| Formula | Case | Theory | Remark | Formation energy [eV] |
|---|---|---|---|---|
| L12 Cu3Au | neutral Au antisite on the Cu site (Au_Cu), 32-atom cell, Au-rich | r²SCAN | doubtful | 0.13 |